Simulation summary

* amorphous InGaZnO4, O atom (bonded to 2 In, 1 Ga and 1 Zn at 1.90 to 2.30 Å), defect-free, quenched sample 3: HSE06 on r2SCAN geometries (remark: such values missed their lab check; a learned potential made the glass) ¹⁷O quadrupole coupling C_Q (eQV_zz/h) 1.98 MHz